Simulation summary

a bilayer of α-In2Se3-type Ga2Se3 (fourfold side up) on α-In2Se3-type Ga2Se3 (fourfold side down) with its upper layer shifted 5/6 of the cell's long diagonal from AbBcA AbCcA stacking (sites lettered from the bottom, anions in capitals, AbBcA BcAaB is at 1/3) was studied in r2SCAN+rVV10 (remark: not checked against measurements), where its energy relative to AbBcA BcAaB stacking equals 49.31 meV per unit cell and its interlayer spacing between the facing atomic planes equals 3.563 Å. Within HSE06-D3(BJ) on r2SCAN+rVV10 geometries, a bilayer of α-In2Se3-type Ga2S3 (fourfold side up) on α-In2Se3-type Ga2S3 (fourfold side down) midway between AbBcA BcAaB and AbBcA CaBbC stacking (sites lettered from the bottom, anions in capitals) (remark: not checked against measurements; sensitive to the layer spacing, which this method didn't relax) is found to have an energy relative to AbBcA BcAaB stacking of 26.02 meV per unit cell.